Simulation summary

Task: estimate the r2SCAN+D3(BJ) result for a Ge dopant on a Ga site (site 2 of 2) in 3R-gallium(II) selenide (site fraction 1/14) (remark: doubtful: it includes the strain energy of another functional's geometry).
Answer: ΔE$_{sub}$ 2.05 eV

Task: estimate the r²SCAN result for a Sr dopant on a K site (14-fold site) in K$_{3}$NaCr$_{2}$O$_{8}$ (potassium sodium chromium oxide) in #164 (site fraction 1/6) (remark: doubtful).
Answer: ΔE$_{sub}$ -1.83 eV

Task: estimate the PET-OMAD-S (machine-learned potential) result for an Au dopant on a Cd site in SrPdCdGa$_{2}$ intermetallic in #67 (site fraction 1/6).
Answer: ΔE$_{sub}$ -0.43 eV

Task: estimate the PET-OMat-S (machine-learned potential) result for a Sb dopant on a Ge site (next to 3 Ge and 1 Si) in Ge$_{2}$Si in #31 (site fraction 1/16).
Answer: ΔE$_{sub}$ 0.67 eV

Task: estimate the rev-vdW-DF2 result for an As dopant on a S site in MoTaSSe$_{3}$ in #156 (site fraction 1/4).
Answer: ΔE$_{sub}$ 1.72 eV

Task: estimate the optB88-vdW result for an As dopant on a S site (AsS) (site 2 of 2) in monoclinic Hf2 S1 Se1 Te2 in No. 8 (1 in 4) (remark: doubtful: it includes the strain energy of another functional's geometry).
Answer: ΔE$_{sub}$ 2.17 eV

Task: estimate the PET-OMat-S (machine-learned potential) result for a S dopant on a P site (site 2 of 3) in Nb$_{4}$AsP$_{3}$ in #9 (site fraction 1/12).
Answer: ΔE$_{sub}$ -0.17 eV

Q: What does AM05 give for a Sr dopant on a K site in RbKCl$_{2}$ (rubidium potassium chloride) in #123 (site fraction 1/8)?
A: The ΔE$_{sub}$ is 1.17 eV.